First-principles data

According to HSE06, a Si vacancy near the SiO2/4H-SiC(1-100) interface (1.0 Å from interface 1 inside the 4H-SiC, coordinated by 3 C and 1 O) (remark: one site in one model; its rebonding leaves an atom further out short of a bond; this method missed its lab check) has an isotropic C-13 hyperfine coupling of the atom with the most spin at charge state -3 of 45.0 MHz.